substitutional Cl at the O site in amorphous InGaZnO₄, at an O site originally bonded to Ga at 1.82 Å, Zn at 2.01 Å, In at 2.11 Å; r2SCAN meta-GGA (remark: a learned potential made the glass; not checked against measurements; one site in one model; the ion has left its site, so it's more like an interstitial near a neutral vacancy); E_CBM - E(-/+): -0.70 eV